Cr0.25Mo0.75P4 (C2/c, no. 15), random substitutional alloy by r2SCAN meta-GGA -> mean nearest neighbour distances (Mo–P) 2.43 Å, mean nearest neighbour distances (Cr–P) 2.36 Å
Zr0.744Ti0.256S2 (P-3m1, no. 164), random substitutional alloy by r²SCAN+rVV10 -> mean nearest neighbour distances (Ti–S) 2.45 Å, mean nearest neighbour distances (Zr–S) 2.56 Å
Lu0.5Bi0.5VO4 (I41/amd), random alloy by r2SCAN meta-GGA -> mean nearest neighbour distances (Lu–O) 2.35 Å, mean nearest neighbour distances (Bi–O) 2.43 Å
SrY1.75Gd0.25O4 (Pnma, no. 62), random substitutional alloy by r2SCAN meta-GGA -> mean nearest neighbour distances (Gd–O) 2.32 Å, mean nearest neighbour distances (Y–O) 2.29 Å
Ag0.5Ru0.5 (P63/mmc, no. 194), random substitutional alloy by r2SCAN meta-GGA -> mean nearest neighbour distances (Ru–Ru) 2.69 Å, mean nearest neighbour distances (Ru–Ag) 2.85 Å, mean nearest neighbour distances (Ag–Ag) 2.79 Å
Ta5Ge0.75Ga2.25 (I4/mcm, no. 140), random substitutional alloy by r2SCAN meta-GGA -> mean nearest neighbour distances (Ta–Ge) 2.77 Å, mean nearest neighbour distances (Ta–Ga) 2.78 Å, mean nearest neighbour distances (Ge–Ga) 2.58 Å, mean nearest neighbour distances (Ga–Ga) 2.53 Å
ZnTe0.489S0.511 (F-43m), random alloy by r²SCAN+rVV10 -> mean nearest neighbour distances (Zn–Te) 2.60 Å, mean nearest neighbour distances (Zn–S) 2.37 Å
MnIr0.75Rh0.25 (P4/mmm), random alloy by r2SCAN meta-GGA -> mean nearest neighbour distances (Mn–Ir) 2.65 Å, mean nearest neighbour distances (Mn–Rh) 2.65 Å, mean nearest neighbour distances (Ir–Ir) 2.74 Å, mean nearest neighbour distances (Ir–Rh) 2.75 Å, mean nearest neighbour distances (Rh–Rh) 2.76 Å